{"formula": "InVSbF6", "sg": "P3", "case": "ε_biax = +2% in the (0001) plane", "xc": "rVV10", "largest spin moment on one atom [μB]": 2.286, "energy relative to the unstrained cell [meV/atom]": 3.031, "mean in-plane stress, positive in tension [GPa]": 1.480}